First-principles data

perovskite SrZrO3 supercell of 8 formula units with 2 Zr replaced by Ga and 1 O removed, lowest-energy ordering among those sampled, stress-free, SG Amm2, pseudocubic lattice parameters ordered a ≤ b ≤ c / DFT (LDA) (remark: not checked against measurements; its symmetry isn't settled; includes local shifts around the defects) / mean Zr polar displacement along the a axis 0.009 Å / avg. Zr polar shift ∥ b 0.009 Å / c component of the average Zr polar displacement 0.000 Å